Within TASK on r2SCAN geometries, MgZnO2 (Pmc2₁) with 6.25% Ce substitution for Mg (1.3×10²¹ cm⁻³) (atomically ordered alloy, neutral dopants on a regular lattice, r2SCAN cell of the dopant-free crystal, SOC off) (remark: not checked against measurements) is found to have a centroid of the majority-spin Ce d resonance in the conduction band, measured from the valence band maximum of 7.02 eV, a bottom of the Ce d level in the majority-spin channel of the conduction band, relative to the valence band maximum of 6.93 eV, an upper band edge of the majority-channel Ce d states in the conduction band relative to the VBM of 7.21 eV, an occupancy of the majority-spin Ce d-like state in the CB of 0.0 % and a Ce contribution to the Ce d level in the conduction band, majority-spin channel of 55 %.